DFT results

cadmium scandium aluminum oxide (Cd2Sc3AlO8) [#166] by r²SCAN => formation energy -3.01 eV atom⁻¹
intermetallic Fe2Ni12AlGa [#139] by PBEsol => formation energy -0.23 eV atom⁻¹